Calculated properties

Compound & Symmetry & Case & Functional & Calculated direct gap Eg,dir [eV] & measured \\
\hline
rhombohedral In₂O₃(0001) & - & 7.4 Å film & HSE06@PBE & 2.837 & bulk In2O3 (cubic, Ia-3): band gap 2.8 eV \\
ordered W₀.₅Mo₀.₅Te₂ & Pmma & sheet, 2 layers & PBE0@PBE & 2.133 & - \\